r2SCAN meta-GGA gives the (1 0 0) surface of In$_{2}$GaP$_{3}$ [I$\bar{4}$m2, no. 119] (6.1 Å thin film) an E$_{vac}$ − E$_{VBM}$ of 5.37 eV.
PBE+D3(BJ) predicts that a sheet of SnSSe [P3m1] (5 layers) has a cleaving energy of 0.35 J m⁻².
DFT-LDA predicts that a (001) film of Ti (about 12 Å thick, with Ag for the outermost Ti) has an average DOS within approximately ±0.2 eV of the Fermi level of 1.165 states/eV per atom.
DFT-LDA gives the (1 1 0) surface of CuSn$_{4}$ [Ccce, no. 68] (11.1 Å thin film) (remark: doubtful: it includes the strain energy of another functional's geometry) a surface energy σ of 0.63 J m⁻².
DFT (PBEsol) gives a (11$\bar{2}$0)-oriented slab of MgCdS$_{2}$ (roughly 8 Å in thickness, a {110} face of the cubic parent, outermost sulfur substituted with tellurium) an E$_{vac}$ − E$_{CBM}$ of 3.74 eV.
PET-MAD-S 1.6 (machine-learned potential) predicts that HfSnSi$_{2}$O$_{8}$ [I$\bar{4}$m2, no. 119] has an average volume per atom of 10.7 Å³/atom.
r2SCAN meta-GGA predicts that the (1 1 0) surface of R-Nb$_{2}$O$_{5}$ [C2/m, no. 12] (3.7 Å thin film) has a mean NN distance of 1.837 angstrom, a film thickness (nucleus to nucleus) of 2.348 angstrom and a shortest interatomic distance of 1.810 angstrom.
rev-vdW-DF2 gives NbSe$_{2}$ [Cm, no. 8] a calculated VBM–CBM gap of 0.00 eV. Experimentally, NbSe2 (P63/mmc) has a band gap of 0 eV (a metal, no gap).